First-principles data

BiRu3O9(11-20) in P3c1, no. 158 by r2SCAN+rVV10 -> E_surf 1.20 J m⁻²
Nb4V12SiB9(100) in P4/mcc, no. 124 by r²SCAN -> E_surf 3.56 J m⁻²
Hf2TaC2N in Immm, (103) surface by r²SCAN -> E_surf 1.80 J m⁻²
ScNiAl2 in Cmcm, (010) surface, no spin by r²SCAN -> E_surf 1.64 J m⁻²
MoCr2Mn2(116) in I4/mmm, no. 139 by r2SCAN+rVV10 -> E_surf 2.70 J m⁻²
MnCoAl(103) in P4mm, no. 99 by r²SCAN -> E_surf 2.09 J m⁻²
La4Mn3CuSi4B12(021) in C222, no. 21 by r²SCAN -> E_surf 1.41 J m⁻²
YCuO3 in Pnma, (201) surface by r2SCAN+U -> E_surf 1.30 J m⁻²
BaHg2(AsO4)2(102) in P-1, no. 2 by r²SCAN -> E_surf 0.39 J m⁻²
HfFe2Si2(001) in Pbcm, no. 57 by r²SCAN -> E_surf 1.91 J m⁻²
Co3NiAlSi3(10-11) in R3, no. 146, nonmagnetic calculation by r²SCAN -> E_surf 2.12 J m⁻²
MgZnTe2 in Pna21, (120) surface by r²SCAN -> E_surf 0.31 J m⁻²
Sc2Mn3Ni(10-14) in R-3m, no. 166 by r²SCAN -> E_surf 1.79 J m⁻²
ZrN(10-11) in P63/mmc, no. 194 by GGA-PBEsol -> E_surf 1.90 J m⁻²
Mn3Al(112) in I4/mmm, no. 139 by r²SCAN -> E_surf 1.68 J m⁻²
beta-Li3PO4 in Pmn21, (120) surface by r²SCAN -> E_surf 0.60 J m⁻²
SbO2 in P-1, (110) surface by r²SCAN (remark: may be polar) -> E_surf 0.60 J m⁻²
Rb3SbTe4(101) in Pnma, no. 62 by r2SCAN+rVV10 -> E_surf 0.27 J m⁻²
Zr8CoPd6Au2Pb8(001) in P-42m, no. 111 by GGA-PBEsol -> E_surf 1.35 J m⁻²
Mn4Fe3Se8(01-12) in P-3m1, no. 164 by r²SCAN -> E_surf 0.52 J m⁻²
Co7NiSi16(111) in Fm-3m, no. 225, nonmagnetic calculation by r²SCAN -> E_surf 1.66 J m⁻²
Fr4HgSb2(10-11) in R-3m, no. 166 by r2SCAN+rVV10 -> E_surf 0.20 J m⁻²
Na5BO4(101) in I222, no. 23 by r²SCAN -> E_surf 0.57 J m⁻²
ordered Ba0.5Sr0.5PbCd2O4(110) in I4/mmm, no. 139 by r²SCAN (remark: perhaps lowered by a distortion) -> E_surf 0.12 J m⁻²
AsSeS(20-1) in C2/m, no. 12 by r2SCAN+rVV10 (remark: perhaps lowered by a distortion) -> E_surf 0.23 J m⁻²
Ca2SiO4(111) in P-42m, no. 111 by r²SCAN -> E_surf 0.79 J m⁻²
Sr2Ru2O7 in Fd-3m, (111) surface by r²SCAN -> E_surf 0.93 J m⁻²
Nb4P3(100) in I-43d, no. 220 by r²SCAN -> E_surf 1.62 J m⁻²
Tl6IrO12(01-12) in R-3, no. 148 by r²SCAN -> E_surf 0.69 J m⁻²
SmCoSi2(111) in Cmcm, no. 63, nonmagnetic calculation by r²SCAN -> E_surf 1.57 J m⁻²
NaNdF4(10-12) in P3, no. 143 by r²SCAN -> E_surf 0.73 J m⁻²
gamma-SeO2(012) by r2SCAN+rVV10 (remark: may be polar) -> E_surf 0.70 J m⁻²